Simulation summary

ilmenite-type LiNbO3 (space group R-3) (+2.4% biaxial strain in the (0001) plane, other dimensions held) was studied in PET-OMat-S (machine-learned potential), where its min. optical phonon freq. at Γ (imag. as negative) equals 98.23 cm-1.
Within HSE06@PBE, ordered Ge0.5Si2.5N4 (space group I-4, tetragonal) (-0.75% uniaxial strain along [110]) is found to have a calculated bandgap energy of 5.26 eV.
Within AM05, cubic perovskite lead metastannate (space group Pm-3m, cubic) is found to have a conduction-band effective mass of 0.25 m_0.
Within MACE-MPA-0+D3(BJ) (machine-learned potential), In2 N5 Sc2 Y1 (space group Immm, orthorhombic) (remark: without LO-TO splitting) is found to have a highest phonon wavenumber at q = 0 (without LO–TO splitting) of 582 cm-1.
C2 Ge1 Pb3 (space group P3m1, trigonal) was studied in LDA (remark: doubtful: it includes the strain energy of another functional's geometry), where its E_f equals 1.18 eV per atom.
Within r2SCAN, C5 Ge1 (space group P3m1, trigonal) (-1.2% biaxial strain in the (0001) plane) is found to have a directional harmonic mean hole mass ⟨1/m_h*⟩⁻¹ of 0.447 m_0, an E_strain of 5.339 meV per atom and a ⟨σ_∥⟩ (tension positive) of -9.096 GPa.
Within SevenNet-0 (machine-learned potential), orthorhombic ZnGeN2 (space group Pna21) (+2.4% biaxial strain in the (010) plane) is found to have an E_strain of 12.23 meV per atom and a ⟨σ_∥⟩ (tension positive) of 6.863 GPa.
Co1 Mo2 Ru5 (space group Amm2, orthorhombic) (+2% biaxial strain in the (010) plane, other dimensions held) was studied in MACE-MPA-0 (machine-learned potential), where its E_strain equals 22.34 meV per atom and its ⟨σ_∥⟩ (tension positive) equals 12.10 GPa.